DFT results

Calculations on MgScPt (space group I4mm) with r2SCAN (remark: without LO-TO splitting) yield a highest optical phonon frequency at Γ of 335 cm-1.
Calculations on BiY₃Se₆ (space group Pm) with LDA yield a calculated E_g^dir of 1.397 eV.
Calculations on Ta₂W₂Ru (space group C2/m) with MS-B86bl yield an electronic density of states near the Fermi level (within about 0.2 eV) of 0.705 states/eV per atom.
With LDA, we obtain for FeO (space group Cmcm) (remark: doubtful: the cell's symmetry or starting geometry may have kept it from a lower structure) a calculated bandgap of 0.00 eV.
With PBEsol, we obtain for Na₂La₂SSe₃ (space group P3m1) (remark: without LO-TO splitting) a highest optical phonon frequency at Γ of 239 cm-1.
Calculations on Mg₂Cd₃SSe₄ (space group R3m) (-0.75% biaxial strain parallel to (0001)) with r2SCAN yield a calculated E_g^dir of 1.588 eV.
With PET-OMat-S (machine-learned potential), we obtain for Sr₂Au₃Ge (space group R3̄m) (remark: without LO-TO splitting) a highest optical phonon frequency at Γ of 137 cm-1.
With TPSS, we obtain for YNb₂Al₄ (space group I4/mmm) an enthalpy of formation of -0.43 eV per atom.
With LDA, we obtain for KLi3TiS4 (space group P-43m) a volume of 23.7 Å^3/atom.
With PET-MAD-S 1.6 (machine-learned potential), we obtain for In₂Al₂PAs₃ (space group P3m1) (-2.4% biaxial strain parallel to (101̄0)) (remark: without LO-TO splitting) a highest optical phonon frequency at Γ of 444 cm-1.
With PET-MAD-S 1.6 (machine-learned potential), we obtain for PbSi5C6 (space group P31m) an enthalpy of formation of 0.04 eV per atom.
With PET-OMAD-S+D3(BJ) (machine-learned potential), we obtain for InGaAl2Sb4 (space group P-4m2) a G_VRH of 24.70 GPa, an E_VRH of 64.02 GPa, an elastic tensor component C11 of 91.17 GPa, an elastic tensor component C12 of 23.22 GPa, an elastic tensor component C13 of 42.01 GPa and an elastic tensor component C33 of 73.87 GPa.